Simulation summary

HSE06@PBE gives ordered InGa0.5Al0.5O3 (No. 187) (+0.75% axial strain in the [0001] direction) a theoretical E_g^dir of 3.733 eV.
PBE predicts that ordered Zr0.5Ti0.5SnO4 (No. 82) has an enthalpy of formation of -2.33 eV/atom.
PBE gives orthorhombic NiGe (Pnma) (+1.5% biaxial strain in the (001) plane, other dimensions held) a density of states within about 0.2 eV of the Fermi energy of 0.331 states/eV per atom, an E_strain of 5.769 meV per atom and a mean biaxial stress (tension positive) of 4.468 GPa.
PET-MAD-S 1.6+D3(BJ) (machine-learned potential) gives Ba2HfO6Pb (No. 123) (+2% (001) biaxial strain) (remark: without LO-TO splitting) a highest optical phonon frequency at Γ of 733 cm⁻¹.
r2SCAN+D3(BJ) gives Ga2AlAs3 (I-4m2) a polycrystalline P-wave velocity of 5.409 km/s, a polycrystalline transverse sound velocity of 3.127 km/s and an elastic Debye temperature θ_D of 365.4 K.
PBEsol predicts that NaScO2 (I41/amd) (at 1.5 GPa) (remark: doubtful) has a static ε_r of 35.8.
PBEsol gives hafnium silicate (No. 65) (pressurized to 5 GPa) a direction-averaged hole mass m_h (harmonic mean) of 1.599 mₑ.
r2SCAN+rVV10 predicts that ordered Ta0.5Nb0.5N (No. 164) has a density of states within about 0.2 eV of the Fermi energy of 0.177 states/eV per atom.
PBE+U gives Co2O6PbZr (No. 123) (remark: doubtful) a net magnetization of 0.40 μ_B/atom.
PBEsol predicts that TiPdSi4 (F222) (at 20 GPa) has an average volume per atom of 12.6 Å³/atom.
GFN1-xTB (tight binding) predicts that Si5Ge7 (P3) (remark: without LO-TO splitting) has a highest optical phonon frequency at Γ of 407 cm⁻¹.
PET-OMAD-S (machine-learned potential) predicts that C2TaTi (No. 10) (-0.75% axial strain in the [001] direction) has an average volume per atom of 10.4 Å³/atom.
PET-OMat-S (machine-learned potential) gives PtBi4 (P4/nbm) an average volume per atom of 28.6 Å³/atom.
r²SCAN gives HfNb2N3 (P2/m) a density of states within about 0.4 eV of the Fermi energy of 0.393 states/eV per atom.
PBE+D2 gives Y2Zn17 (No. 166) a density of states within about 0.4 eV of the Fermi energy of 0.231 states/eV per atom.
SCAN predicts that ZrOHCl (Pmm2) has a density of states within about 0.2 eV of the Fermi energy of 0.499 states/eV per atom and a Fermi-surface average of v_F of 2.269 10⁵ m/s.
PBEsol predicts that AlGaInN3 (No. 99) (using the ScInAlN3 cell parameters) has a mean distance to the closest neighbouring atom of 2.071 Å and a Ga-site bond length averaged over the 6 nearest neighbours of 2.201 Å.
PBE+D3(BJ) predicts that NbS4W (No. 164) has an average volume per atom of 18.0 Å³/atom.
LDA predicts that ordered Si0.5Ge0.5 (No. 44) has a polycrystalline transverse sound velocity of 3.910 km/s and an elastic Debye temperature θ_D of 469.1 K.
PET-OMat-S (machine-learned potential) predicts that BiCuMn2Se4 (No. 8) (-2% axial strain in the [010] direction) has an average volume per atom of 26.4 Å³/atom.
PBEsol predicts that ordered Mg0.5Cd0.5GeP2 (No. 82) (+2.4% (001) biaxial strain) has a direction-averaged hole mass m_h (harmonic mean) of 0.230 mₑ, an E_strain of 6.340 meV per atom and a mean biaxial stress (tension positive) of 1.906 GPa.
revPBE gives Mn2Ti2VZn3 (No. 38) (+1% (001) biaxial strain) (remark: doubtful) a net magnetization of 0.47 μ_B/atom.
r²SCAN gives NbO6ScSr2 (No. 123) (remark: doubtful) a direction-averaged hole mass m_h (harmonic mean) of 1.466 mₑ.
MACE-MPA-0 (machine-learned potential) gives copper(II) sulfide (No. 131) a bulk modulus B_0 of 71 GPa.
PET-OMat-S (machine-learned potential) gives Ir2PtNiSi4 (Pm) a bulk modulus B_0 of 189 GPa.
PW91 gives a freestanding sheet of HfSSe (isotropic in-plane strain of +1.6%) a min. optical phonon freq. at Γ (imag. as negative) of 100.1 cm⁻¹.
PBE predicts that AsO4Ta (No. 65) has an enthalpy of formation of -1.93 eV/atom.
PET-OMat-S (machine-learned potential) predicts that cubic calcium manganite (pressurized to 2.5 GPa) has an average volume per atom of 10.8 Å³/atom.
HSE06@PBE gives a freestanding sheet of AsHg3ISe4 (isotropic in-plane strain of +0.5%) (remark: doubtful) an ionization energy of 6.24 eV.
MS2 gives Si5Sn (No. 187) (remark: doubtful: it includes the strain energy of another functional's geometry) an enthalpy of formation of 0.13 eV/atom.
PBE gives elpasolite CLLC (pressurized to 2 GPa) an average volume per atom of 29.2 Å³/atom.
vdW-DF-cx predicts that Ga2Mn3N2V3 (No. 115) has a theoretical VBM–CBM gap of 0.00 eV.